Calculated properties

## Cu4Mg2SiGeSe4S4 (Amm2)
DFT (r2SCAN) results
hole eff. mass (directional harmonic avg.): 0.508 m0
E_mix (ref. Cu₄Mg₂SiGeS₈ and Cu₄Mg₂SiGeSe₈, both Amm2): 6.953 meV atom⁻¹

## LiCrBr4 (P2/m), sheet, 2 layers
rVV10 results
hole eff. mass (directional harmonic avg.): 0.933 m0
maximum spin magnetic moment on a single atom: 2.877 μ_B

## monoclinic CsSeTeTi (No. 9)
DFT (r2SCAN) results
remark: doubtful
hole eff. mass (directional harmonic avg.): 4.251 m0

## monoclinic InRbSe₂ (No. 12)
DFT (PBEsol) results
remark: doubtful
hole eff. mass (directional harmonic avg.): 0.526 m0

## MnGeCl4 (C2/m)
rVV10 results
remark: doubtful
hole eff. mass (directional harmonic avg.): 1.405 m0

## monoclinic AuBr₂ClK₃Rb (No. 6)
DFT (PBEsol) results
remark: doubtful
hole eff. mass (directional harmonic avg.): 2.035 m0

## tetragonal ordered CuIn₀.₅Al₀.₅Se₂ (No. 121)
DFT (r2SCAN) results
hole eff. mass (directional harmonic avg.): 0.253 m0

## orthorhombic ordered Sr₀.₅Ca₁.₅Ge (No. 26)
r²SCAN+D3(BJ)-ATM results
hole eff. mass (directional harmonic avg.): 0.412 m0

## monoclinic Br₂NbSe₂ (No. 12), 2D form, 2 layers
MS1 results
hole eff. mass (directional harmonic avg.): 3.700 m0

## orthorhombic Li₂Se₂SiTe (No. 36)
DFT (PBEsol) results
hole eff. mass (directional harmonic avg.): 0.487 m0
Hill shear modulus: 11.43 GPa
E_Hill: 30.30 GPa
frequency of the highest optical mode at Γ in the computed cell: 453.0 cm⁻¹
VRH Poisson's ratio: 0.326
longitudinal wave velocity of the polycrystalline aggregate: 3.466 km/s

## orthorhombic FGaS (No. 58), 2D form, 4 layers
r²SCAN+D3(BJ) results
hole eff. mass (directional harmonic avg.): 5.539 m0

## monoclinic ordered Si₀.₅Ge₁.₅C₃ (No. 8)
DFT (r2SCAN) results
hole eff. mass (directional harmonic avg.): 0.323 m0
E_mix (ref. Si₂C₃ and Ge₂C₃, both Cm): 7.884 meV atom⁻¹

## Zn2CdHgTe4 (I-42m)
DFT (PBEsol) results
hole eff. mass (directional harmonic avg.): 0.101 m0

## monoclinic AlAsGaInP₂ (No. 5)
DFT (r2SCAN) results
hole eff. mass (directional harmonic avg.): 0.243 m0
Hill shear modulus: 43.21 GPa
E_Hill: 109.2 GPa
E_mix (ref. InAl₂P₂As and InGa₂P₂As, both Imm2): 1.831 meV atom⁻¹
VRH Poisson's ratio: 0.263
theoretical Vickers hardness (H_v, empirical model): 6.525 GPa

## monoclinic AgS₄SrTa (No. 11)
r²SCAN+D3(BJ)-ATM+SOC results
hole eff. mass (directional harmonic avg.): 1.304 m0

## Ba3SrTaNbO9 (P3m1)
DFT-LDA results
hole eff. mass (directional harmonic avg.): 1.515 m0

## orthorhombic AlAsO₄ (No. 65)
r²SCAN+rVV10 results
hole eff. mass (directional harmonic avg.): 1.260 m0

## monoclinic HgMg₂Se₃ (No. 9)
hybrid DFT (HSE06) results
remark: doubtful
hole eff. mass (directional harmonic avg.): 0.511 m0

## orthorhombic CrF₈Mn₂Sr (No. 65)
hybrid DFT (HSE06) results
remark: not the ground state; doubtful
hole eff. mass (directional harmonic avg.): 3.311 m0

## tetragonal Br₂Ca₃ClP (No. 123)
DFT (PBEsol) results
hole eff. mass (directional harmonic avg.): 0.387 m0
Hill shear modulus: 26.68 GPa
E_Hill: 65.80 GPa
frequency of the highest optical mode at Γ in the computed cell: 252.2 cm⁻¹
E_mix (ref. Ca₃PBr₃ and Ca₃PCl₃, both Pm-3m): 4.526 meV atom⁻¹
VRH Poisson's ratio: 0.233

## CaB2C2 (I4/mcm)
hybrid DFT (HSE06) results
hole eff. mass (directional harmonic avg.): 0.480 m0
Hill shear modulus: 101.7 GPa
E_Hill: 246.0 GPa
elastic constant C11: 445.0 GPa
elastic constant C12: 233.4 GPa
elastic constant C13: 14.42 GPa

## SrAl2S4 (I422)
hybrid DFT (HSE06) results
hole eff. mass (directional harmonic avg.): 1.304 m0
Hill shear modulus: 23.49 GPa
E_Hill: 58.27 GPa
elastic constant C11: 55.53 GPa
elastic constant C12: 22.51 GPa
elastic constant C13: 17.83 GPa

## trigonal STe₅Zn₆ (No. 157)
DFT (r2SCAN) results
hole eff. mass (directional harmonic avg.): 0.293 m0
E_mix (ref. ZnTe and ZnS, both P63mc): 21.14 meV atom⁻¹

## rhombohedral Bi₃Cs₄Na₄SbTl₄ (No. 160)
hybrid DFT (HSE06) results
hole eff. mass (directional harmonic avg.): 0.377 m0
E_mix (ref. CsNaTlBi and CsNaTlSb, both R3m): 0.395 meV atom⁻¹

## trigonal Br₆CsInPb (No. 149)
DFT (PBEsol) results
remark: doubtful
hole eff. mass (directional harmonic avg.): 6.688 m0

## monoclinic ordered Ba₀.₅Sr₀.₂₅Ca₀.₂₅Se₀.₇₅S₀.₂₅ (No. 6)
hybrid DFT (HSE06) results
hole eff. mass (directional harmonic avg.): 0.486 m0
E_mix (ref. Ba₂SrCaSe₄ and Ba₂SrCaS₄, both P2/m): 3.580 meV atom⁻¹

## KNa2Au3C6 (C2/m)
SOGGA results
hole eff. mass (directional harmonic avg.): 0.741 m0
Hill shear modulus: 22.14 GPa
E_Hill: 57.21 GPa
frequency of the highest optical mode at Γ in the computed cell: 1994 cm⁻¹
VRH Poisson's ratio: 0.292
longitudinal wave velocity of the polycrystalline aggregate: 3.787 km/s

## triclinic ordered Mo₀.₅W₀.₅O₃ (No. 1)
DFT (PBEsol) results
remark: doubtful
hole eff. mass (directional harmonic avg.): 1.791 m0

## rhombohedral MgPb₃S₂Se₂ (No. 160)
DFT (PBEsol) results
remark: doubtful: the gap is so narrow that the bands may be inverted
hole eff. mass (directional harmonic avg.): 0.154 m0

## monoclinic ordered Cs₀.₅Rb₀.₅NaCuP (No. 6)
WC results
remark: doubtful
hole eff. mass (directional harmonic avg.): 1.767 m0

## orthorhombic AgC₄N₃ (No. 46), 2D form, 1 layer
DFT-LDA results
hole eff. mass (directional harmonic avg.): 1.004 m0

## monoclinic Br₃NY₂ (No. 12)
DFT (r2SCAN) results
hole eff. mass (directional harmonic avg.): 2.943 m0